First-principles data

Cl trapped at a vacancy of Ti in Ti2AlC [P63/mmc] (Cl next to 3 Ti, one Al atom moved from its own site to a site of Ti) was studied in RPBE on rescaled r2SCAN geometries (remark: not checked against measurements; the lone vacancy reconstructs, with one Al atom moved from its own site to a site of Ti), where its E_b of interstitial Cl to the vacancy (no ZPE, E_b > 0 for attraction) equals 3.45 eV and its trapping energy of interstitial chlorine at the vacancy (positive if trapping is favourable, including r2SCAN zero-point energy) equals 3.47 eV.